{"formula": "Ti3GeO8", "sg": "#65", "case": "in the unit cell of Sn3GeO8", "xc": "DFT (PBEsol)", "lowest optical phonon at the zone centre (negative if imaginary) [cm⁻¹]": -264.5}
{"formula": "PbSnPBi", "sg": "R3m", "xc": "PBE+D3(BJ)", "lowest optical phonon at the zone centre (negative if imaginary) [cm⁻¹]": 27.18}
{"formula": "Hg2AsF", "sg": "#160", "xc": "PET-MAD-S 1.6 (machine-learned potential)", "lowest optical phonon at the zone centre (negative if imaginary) [cm⁻¹]": 15.52}
{"formula": "half-Heusler MgPtSb", "sg": "#216", "xc": "SevenNet-0 (machine-learned potential)", "lowest optical phonon at the zone centre (negative if imaginary) [cm⁻¹]": 130.6}
{"formula": "ScAg2", "sg": "I4/mmm", "case": "+1.5% uniaxial strain along [110], other dimensions held", "xc": "PET-OMat-S (machine-learned potential)", "lowest optical phonon at the zone centre (negative if imaginary) [cm⁻¹]": 109.5}
{"formula": "MnAuP", "sg": "#189", "xc": "SevenNet-l3i5 (machine-learned potential)", "remark": "doubtful: it relaxed to a cell whose proportions differ from the given one's by over 8%", "lowest optical phonon at the zone centre (negative if imaginary) [cm⁻¹]": -166.5}
{"formula": "NaLiNb2Se6", "sg": "R3", "xc": "DFT (PBE)", "lowest optical phonon at the zone centre (negative if imaginary) [cm⁻¹]": 39.18}
{"formula": "HfZrGe2O8", "sg": "#119", "xc": "SevenNet-l3i5 (machine-learned potential)", "lowest optical phonon at the zone centre (negative if imaginary) [cm⁻¹]": 123.3}
{"formula": "CsRbAgBiCl6", "sg": "#216", "xc": "MACE-MPA-0 (machine-learned potential)", "lowest optical phonon at the zone centre (negative if imaginary) [cm⁻¹]": -31.58}
{"formula": "YScTi2O6", "sg": "#164", "xc": "MACE-MPA-0 (machine-learned potential)", "lowest optical phonon at the zone centre (negative if imaginary) [cm⁻¹]": 81.52}
{"formula": "Zr7P4O8", "sg": "#2", "xc": "SevenNet-l3i5 (machine-learned potential)", "lowest optical phonon at the zone centre (negative if imaginary) [cm⁻¹]": -93.74}
{"formula": "Si2GeSn", "sg": "#156", "xc": "PET-MAD-S 1.6 (machine-learned potential)", "lowest optical phonon at the zone centre (negative if imaginary) [cm⁻¹]": 76.01}
{"formula": "In2ScLaO6", "sg": "#187", "xc": "DFT (r2SCAN)", "lowest optical phonon at the zone centre (negative if imaginary) [cm⁻¹]": -261.7}
{"formula": "FeMn3", "sg": "Pm-3m", "xc": "DFT (PBE)", "remark": "doubtful", "lowest optical phonon at the zone centre (negative if imaginary) [cm⁻¹]": 164.5}
{"formula": "3R-WS2", "sg": "#160", "case": "biaxially strained by -1% in the (10-10) plane", "xc": "SevenNet-l3i5+D3(BJ) (machine-learned potential)", "lowest optical phonon at the zone centre (negative if imaginary) [cm⁻¹]": 242.4}
{"formula": "rock-salt TiN", "case": "uniaxial strain ∥ [111]: +0.75%", "xc": "MEAM (force field)", "lowest optical phonon at the zone centre (negative if imaginary) [cm⁻¹]": 541.4}
{"formula": "K2Au2GeSe4", "sg": "#70", "xc": "DFT (PBE)", "lowest optical phonon at the zone centre (negative if imaginary) [cm⁻¹]": 18.15, "mean electronic relative permittivity": 6.135, "long-wavelength refractive index (mean over directions)": 2.477}
{"formula": "ZrGeN2", "sg": "P4/mmm", "xc": "DFT (PBE)", "lowest optical phonon at the zone centre (negative if imaginary) [cm⁻¹]": -119.9}
{"formula": "NbRu", "sg": "#123", "case": "uniaxial strain ∥ [110]: +0.5%", "xc": "SevenNet-0 (machine-learned potential)", "lowest optical phonon at the zone centre (negative if imaginary) [cm⁻¹]": -33.93}
{"formula": "AlCdInO4", "sg": "R3m", "xc": "MACE-MPA-0+D3(BJ) (machine-learned potential)", "lowest optical phonon at the zone centre (negative if imaginary) [cm⁻¹]": 70.78}
{"formula": "Zn2PBr", "sg": "#160", "xc": "PBE+D3(BJ)", "lowest optical phonon at the zone centre (negative if imaginary) [cm⁻¹]": 48.06}
{"formula": "cubic CaTiO3", "sg": "Pm-3m", "xc": "DFT (PBE)", "lowest optical phonon at the zone centre (negative if imaginary) [cm⁻¹]": -147.1, "mean electronic relative permittivity": 6.306, "measured": "CaTiO3 (perovskite, Pnma): electronic permittivity = 6.3"}
{"formula": "Na2S", "sg": "#225", "xc": "DFT (LDA)", "lowest optical phonon at the zone centre (negative if imaginary) [cm⁻¹]": 198.5}
{"formula": "zinc-blende MnN", "case": "biaxially strained by +2% in the (110) plane", "xc": "PET-OMat-S (machine-learned potential)", "lowest optical phonon at the zone centre (negative if imaginary) [cm⁻¹]": 543.0}